{"compound": "VWC2", "space_group": "Pmm2", "system": "-3% biaxial strain in the (001) plane", "method": "DFT (PBEsol)", "density of states within about 0.2 eV of the Fermi level [states/eV per atom]": 0.644, "mean Fermi velocity [10⁵ m/s]": 3.240, "energy relative to the unstrained cell [meV/atom]": 42.93, "mean in-plane stress, positive in tension [GPa]": -25.10}
{"compound": "tetragonal Zn4SnSeTe4", "space_group": "P4mm", "method": "rev-vdW-DF2", "energy of formation [eV/atom]": 0.0}